First-principles data

PW6B95-D3(BJ)//ωB97X-D3(BJ) run on pre-reactive complex for the protonolysis reaction NbBr₅ + N₂H₄ → Nb(NH₂NH)Br₄ + HBr in the gas phase, spin multiplicity 1 (remark: not checked against measurements) finished: H − H(separated reactants) at 298 K = -112.3 kJ mol⁻¹